{"compound": "Li2IrCu intermetallic", "space_group": "P-6m2", "method": "DFT-r2SCAN", "formation enthalpy [eV/atom]": -0.11}
{"compound": "Ba2TiOF6", "space_group": "Cc", "method": "DFT-r2SCAN", "formation enthalpy [eV/atom]": -3.99}
{"compound": "δ-Pd2Al3", "space_group": "P-3m1", "method": "DFT-r2SCAN", "formation enthalpy [eV/atom]": -0.79}
{"compound": "Ag2Ga2Se3S", "space_group": "C2", "method": "DFT-HSE06", "formation enthalpy [eV/atom]": -0.59}
{"compound": "CsBeH3 (cesium beryllium hydride)", "space_group": "Immm", "method": "r²SCAN+rVV10", "formation enthalpy [eV/atom]": -0.34}
{"compound": "Na3HS", "space_group": "R-3c", "method": "DFT-r2SCAN", "formation enthalpy [eV/atom]": -0.83}
{"compound": "TiTc2", "space_group": "I4/mmm", "method": "DFT-r2SCAN", "formation enthalpy [eV/atom]": -0.40}
{"compound": "Ni2Po2I", "space_group": "R-3m", "method": "DFT-r2SCAN", "formation enthalpy [eV/atom]": -0.07}
{"compound": "LaCuCd intermetallic", "space_group": "P-62m", "method": "DFT-PBEsol", "formation enthalpy [eV/atom]": -0.26}
{"compound": "Rb2CrCl6 (rubidium chromium chloride)", "space_group": "I4/mmm", "method": "r²SCAN+rVV10", "formation enthalpy [eV/atom]": -1.79}
{"compound": "Sr4CaTlGe2 (strontium calcium thallium germanide)", "space_group": "I4/mcm", "method": "DFT-r2SCAN", "formation enthalpy [eV/atom]": -0.62}
{"compound": "BaIn4 intermetallic", "space_group": "I4/mmm", "method": "DFT-r2SCAN", "formation enthalpy [eV/atom]": -0.51}
{"compound": "La5DyAl2 intermetallic", "space_group": "Amm2", "method": "DFT-r2SCAN", "formation enthalpy [eV/atom]": -0.24}
{"compound": "TlGa2S2 (thallium gallium sulfide)", "space_group": "P-6m2", "method": "r²SCAN+rVV10", "formation enthalpy [eV/atom]": -0.54}
{"compound": "NaAuS2", "space_group": "C2/m", "method": "DFT-r2SCAN", "formation enthalpy [eV/atom]": -0.60}
{"compound": "LaTiSbO6", "space_group": "P312", "method": "DFT-r2SCAN", "formation enthalpy [eV/atom]": -2.84}
{"compound": "NaBaOsH7 (sodium barium osmium hydride)", "space_group": "P1", "method": "DFT-r2SCAN", "formation enthalpy [eV/atom]": -0.45}
{"compound": "Tm2Zn17 intermetallic", "space_group": "R-3m", "method": "DFT-r2SCAN", "formation enthalpy [eV/atom]": -0.26}
{"compound": "Na2Li2TiS4 (sodium lithium titanium sulfide)", "space_group": "I-42m", "method": "r²SCAN+rVV10", "formation enthalpy [eV/atom]": -1.47}
{"compound": "PbSnO3", "space_group": "R-3", "method": "DFT-r2SCAN", "formation enthalpy [eV/atom]": -1.62}
{"compound": "Ho2Ni2BeB6", "space_group": "Cmmm", "method": "DFT-r2SCAN", "formation enthalpy [eV/atom]": -0.62}
{"compound": "YBiSb2O8", "space_group": "C2", "method": "DFT-r2SCAN", "formation enthalpy [eV/atom]": -2.01}
{"compound": "rutile-type zirconium dioxide", "method": "DFT-r2SCAN", "formation enthalpy [eV/atom]": -3.68, "measured": "ZrO2 (monoclinic, P21/c): formation enthalpy = -1094.8 kJ/mol (298 K)"}
{"compound": "Mg4Al3Ge4 (magnesium aluminum germanide)", "space_group": "C2/m", "method": "DFT-PBEsol", "formation enthalpy [eV/atom]": -0.11}